{"formula": "bare Cu(111)", "case": "reaction [C8H17O3P]H* + RuO4 → [C8H17O3P]RuO3(OH)* at a full inhibitor layer of octylphosphonic acid (bound by OctPO3H2 → PC8H18O3* + ½ H2; 5.4 per nm²), less one molecule per cell,, 1.48 nm² cell", "xc": "r2SCAN+rVV10", "remark": "the reference layer relaxed to a lower form", "Bader net atomic charge of the reacting H at the saddle point [e]": 0.64, "Bader net atomic charge of the reacting Ru at the saddle point [e]": 1.89}
{"formula": "bare Ru(0001) slab", "case": "reaction C2H5S* → C2H4 + SH* at a full inhibitor layer of diethyl sulfide (bound by Et2S → C2H5S* + C2H5*; 2.5 per nm²), cell footprint 1.57 nm²", "xc": "transition-state theory on r2SCAN+rVV10", "remark": "this method missed its lab check on layers' densities and losses; the reference surface relaxed to a lower form; with estimated vibrations", "logarithmic forward prefactor log10(νf/s⁻¹) at 250 °C": 13.3, "log10 of the first-order rate constant of the forward reaction in s⁻¹ at 250 °C": -1.0}
{"formula": "amorphous HfO2 with 6.7 OH per nm²", "case": "reaction HfCl4 → HfCl3* + Cl* at a full inhibitor layer of isopropanol (bound by iPrOH + OH* → C3H7O* + H2O; 5.0 per nm²), 1.19 nm² cell, gas at 10 Pa", "xc": "transition-state theory on ωB97M-V//r2SCAN+rVV10", "remark": "not checked against measurements; from a constrained structure, not a true saddle; one patch of a glass that a learned potential made; with estimated vibrations", "lg(k/s⁻¹) for the reaction starting from the adsorbed state, 250 °C": 1.6}
{"formula": "bare W(110)", "case": "triethylaluminium adsorbed on a full inhibitor layer of aniline (bound by aniline → C6H6N* + ½ H2; 2.7 per nm²), 1.48 nm² cell", "xc": "transition-state theory on r2SCAN+rVV10", "remark": "not checked against measurements; with estimated vibrations", "Arrhenius activation energy of molecular desorption at 250 °C [eV]": 1.46, "lg(A/s⁻¹) for desorption of the undissociated molecule, T = 250 °C": 20.4, "lg(k_des/s⁻¹), molecular desorption, T = 150 °C": 3.1, "lg(k_des/s⁻¹), molecular desorption, T = 250 °C": 6.4, "lg(k_des/s⁻¹), molecular desorption, T = 350 °C": 8.7}
{"formula": "bare Mo(110)", "case": "MoF6 adsorbed on a full inhibitor layer of butanethiol (bound by BuSH → C4H9S* + ½ H2; 5.9 per nm²), 1.54 nm² cell", "xc": "transition-state theory on r2SCAN+rVV10", "remark": "not checked against measurements; each molecule is taken to wait as the bound ion; the adsorbed precursor is ionized, so this holds only at about one per cell; with estimated vibrations", "Arrhenius activation energy of molecular desorption at 400 °C [eV]": 1.40, "lg(A/s⁻¹) for desorption of the undissociated molecule, T = 400 °C": 15.3, "lg(k_des/s⁻¹), molecular desorption, T = 250 °C": 1.8, "lg(k_des/s⁻¹), molecular desorption, T = 400 °C": 4.8, "lg(k_des/s⁻¹), molecular desorption, T = 550 °C": 6.7}
{"formula": "amorphous Ta2O5 substrate (OH coverage 4.7 nm⁻²) bearing the MoCl4* and Cl* fragments of MoCl5 in a relaxed configuration where Mo has pulled one O off the surface", "case": "H2 adsorbed, cell footprint 1.27 nm²", "xc": "r2SCAN+rVV10", "remark": "one patch of a glass that a learned potential made; the precursor's own reaction is doubtful; the slab has a lower form", "shortest distance from the molecule's H to the surface's O [Å]": 2.77}
{"formula": "Si(100)-(2×1), with one NH2 and one H on each dimer, and every NH2 on the same side of the row versus amorphous SiO2 with 4.1 OH per nm²", "case": "initial uptake of bis(cyclopentadienyl)ruthenium with no inhibitor, precursor gas at 10 Pa", "xc": "transition-state theory on rev-vdW-DF2//r2SCAN+rVV10 (no better than guessing on published processes)", "remark": "this method missed its lab check on sticking probabilities; first steps on ideal surfaces, not a film's selectivity; one patch of a glass that a learned potential made; the slab has a lower form; this approach missed its lab check on selectivity; uptake on nitrided Si may be too high", "log10 rate ratio for precursor uptake on nitrided Si versus SiO2 (nitrided Si over SiO2) at 150 °C": -3.5, "log10 rate ratio for precursor uptake on nitrided Si versus SiO2 (nitrided Si over SiO2) at 250 °C": -3.5, "log10 rate ratio for precursor uptake on nitrided Si versus SiO2 (nitrided Si over SiO2) at 350 °C": -3.5}
{"formula": "hydroxylated wurtzite ZnO(0001) (5.6 bridging OH/nm²)", "case": "reaction Mo(CO)6 → Mo(CO)5* + CO, lateral cell area 1.08 nm², under 10 Pa of gas", "xc": "transition-state theory on rev-vdW-DF2//r2SCAN+rVV10", "remark": "this method missed its lab check on sticking probabilities; the polar slab has an unscreened field", "Arrhenius activation energy of the reaction from the adsorbed state at 250 °C [eV]": 0.88, "lg(k/s⁻¹) for the reaction starting from the adsorbed state, 250 °C": 4.6, "log10(k_rev/s⁻¹) at 250 °C": 5.4, "log10 of the reactive sticking coefficient at 250 °C": -10.3}
{"formula": "OH-terminated wz-CoO(0001), 5.7 bridge-bonded OH per nm², a model for cobalt's native oxide", "case": "reaction C6H11O* + H* → C6H12O at a full inhibitor layer of 3-hexyne (bound by hexyne + H* → C6H11*; 2.8 per nm²), cell footprint 1.40 nm²", "xc": "optB88-vdW//r2SCAN+rVV10", "remark": "r2SCAN+rVV10 missed its lab check on layers' densities and losses; this method nearly closes the oxide's gap", "E_rxn, adsorbed final state [eV]": 1.33, "reaction energy ΔE, products fully separated [eV]": 2.27, "desorption energy of the gaseous by-product [eV]": 0.94}
{"formula": "bare Co(0001)", "case": "reaction C2H3O2* + H2O → AcOH + OH* at a full inhibitor layer of acetic acid (bound by AcOH → C2H3O2* + ½ H2; 6.8 per nm²), 1.47 nm² cell, gas at 10 Pa", "xc": "transition-state theory on r2SCAN+rVV10", "remark": "this method missed its lab check on layers' densities and losses; an upper limit; from a constrained structure, not a true saddle; other bonds change too; with estimated vibrations", "log10 of the net rate per site in s⁻¹ at 150 °C, ignoring competing reactions": 1.4, "log10 of the net rate per site in s⁻¹ at 250 °C, ignoring competing reactions": 2.0, "log10 of the net rate per site in s⁻¹ at 350 °C, ignoring competing reactions": 2.3, "log10 of the net rate per site in s⁻¹ at 450 °C, ignoring competing reactions": 2.5}
{"formula": "non-crystalline Al2O3 with 7.2 surface OH groups per square nanometer", "case": "MoCl5 adsorbed on a full inhibitor layer of trimethoxy(phenyl)silane (bound by SiPh(OMe)3 + H* → SiC8H11O2* + CH4O; 1.8 per nm²), cell footprint 1.11 nm²", "xc": "rev-vdW-DF2//r2SCAN+rVV10", "remark": "not checked against measurements; one patch of a glass that a learned potential made; the slab has a lower form", "energy change on adsorption of the intact molecule (negative if bound) [eV]": -0.79}
{"formula": "non-crystalline SiO2 with 4.1 surface OH groups per square nanometer", "case": "reaction O-H* + Ta(NtBu)(NMe2)3 → O-Ta(NtBu)(NMe2)2* + HNMe2 (Ta(NtBu)(NMe2)3 = (tert-butylimido)tris(dimethylamido)tantalum) at a full inhibitor layer of (dimethylamino)trimethylsilane (bound by SiMe3(NMe2) + H* → SiC3H9* + C2H7N; 2.8 per nm²), less one molecule per cell,, cell footprint 1.45 nm²", "xc": "r2SCAN+rVV10", "remark": "not checked against measurements; includes a rearrangement of the surface; one patch of a glass that a learned potential made; the slab has a lower form", "shift of the transition-state energy by the inhibitor, inhibited less uninhibited surface, each at its best site [eV]": 0.46}
{"formula": "pristine (100) surface of TiN", "case": "reaction [C4H7O]* + Mo(CO)6 → [C4H7O]Mo(CO)5* + CO at a full inhibitor layer of butanal (bound by butanal → C4H7O* + ½ H2; 5.6 per nm²), cell footprint 1.78 nm²", "xc": "optB88-vdW//r2SCAN+rVV10", "remark": "not checked against measurements; an unconfirmed saddle", "ΔETS (vs. separated reactants) [eV]": 1.98, "surface reaction barrier starting from the adsorbed state [eV]": 2.72}
{"formula": "amorphous WO3 with an OH density of 4.1 nm⁻², as a model of native W oxide", "case": "reaction [C4H9O3P]H* + Ru(EtCp)2 → [C4H9O3P]Ru(EtCp)* + EtCpH (Ru(EtCp)2 = bis(ethylcyclopentadienyl)ruthenium) at a full inhibitor layer of butylphosphonic acid (bound by BuPO3H2 + OH* → PC4H10O3* + H2O; 1.4 per nm²), cell footprint 1.46 nm²", "xc": "optB88-vdW//r2SCAN+rVV10", "remark": "not checked against measurements; an electron may have moved between the precursor and the surface; may be too low, as electrons probably enter the slab's coarsely sampled conduction band; one patch of a glass that a learned potential made", "ΔETS (vs. separated reactants) [eV]": 1.09}
{"formula": "a-Si3N4 with 4.3 NH2/nm² and 4.3 NH/nm²", "case": "(cyclopentadienyl)tris(dimethylamido)hafnium adsorbed on a full inhibitor layer of octylphosphonic acid (bound by OctPO3H2 + NH2* → PC8H18O3* + NH3; 4.3 per nm²), less one molecule per cell,, lateral cell area 1.16 nm², under 10 Pa of gas", "xc": "transition-state theory on r2SCAN+rVV10", "remark": "not checked against measurements; one patch of a glass that a learned potential made; the reference layer relaxed to a lower form; the slab has a lower form; with estimated vibrations", "log10 of the equilibrium fractional coverage by the intact molecule at 250 °C, ignoring reactions": -9.1}
{"formula": "bare Pt(111) slab", "case": "reaction C4H10O3P* + H2O → BuPO3H2 + OH* at a full inhibitor layer of butylphosphonic acid (bound by BuPO3H2 → PC4H10O3* + ½ H2; 4.8 per nm²), cell footprint 1.67 nm²", "xc": "r2SCAN+rVV10", "remark": "this method missed its lab check on layers' densities and losses", "reaction energy before product desorption, relative to the separated reactants [eV]": 0.68}
{"formula": "bare cubic TaN(100), distorted", "case": "reaction HfCp(OMe)3 → C8H13HfO3* + H* (by C-H scission, on the surface's metal atoms; HfCp(OMe)3 = (cyclopentadienyl)trimethoxohafnium), 1.54 nm² cell, gas at 10 Pa", "xc": "transition-state theory on rev-vdW-DF2//r2SCAN+rVV10", "remark": "this method missed its lab check on sticking probabilities; a structure isn't fully relaxed; its electronic state is in doubt; the ideal slab's distortion is peculiar to this cell; with estimated vibrations", "Arrhenius activation energy of the reaction from the adsorbed state at 250 °C [eV]": 1.14, "lg(k/s⁻¹) for the reaction starting from the adsorbed state, 250 °C": 1.8, "log10(k_rev/s⁻¹) at 250 °C": -0.1, "log10 of the reactive sticking coefficient at 250 °C": 0.0}
{"formula": "hydroxylated monoclinic ZrO2(-111) with 4.5 bridging OH nm⁻²", "case": "tricarbonyl(trimethylenemethane)ruthenium adsorbed on a full inhibitor layer of ethanol (bound by EtOH + OH* → C2H5O* + H2O; 4.5 per nm²), cell footprint 1.33 nm²", "xc": "HSE06-D3(BJ)//r2SCAN+rVV10", "remark": "not checked against measurements", "energy change on adsorption of the intact molecule (negative if bound) [eV]": -0.57}
{"formula": "bare Rh(111) slab", "case": "HfCl4 adsorbed on a full inhibitor layer of aniline (bound by aniline → C6H6N* + ½ H2; 3.0 per nm²), less one molecule per cell,, cell footprint 0.99 nm²", "xc": "optB88-vdW//r2SCAN+rVV10", "remark": "not checked against measurements; its electronic state is in doubt; r2SCAN+rVV10's magnetism here may be an artefact; the inhibitors move aside, over an unknown barrier", "energy change on adsorption of the intact molecule (negative if bound) [eV]": -1.62}
{"formula": "a-MoO3 with 4.1 OH/nm² (Mo native oxide model)", "case": "reaction Ru(tmm)(CO)3 → Ru(tmm)(CO)2* + CO (Ru(tmm)(CO)3 = tricarbonyl(trimethylenemethane)ruthenium) at a full inhibitor layer of butanethiol (bound by BuSH + OH* → C4H9S* + H2O; 4.1 per nm²), less one molecule per cell,, lateral cell area 1.46 nm², under 10 Pa of gas", "xc": "transition-state theory on HSE06-D3(BJ)//r2SCAN+rVV10", "remark": "not checked against measurements; from a constrained structure, not a true saddle; one patch of a glass that a learned potential made; with estimated vibrations", "log10 of the net rate per site in s⁻¹ at 150 °C, ignoring competing reactions": -18.9, "log10 of the net rate per site in s⁻¹ at 250 °C, ignoring competing reactions": -15.2, "log10 of the net rate per site in s⁻¹ at 350 °C, ignoring competing reactions": -12.7}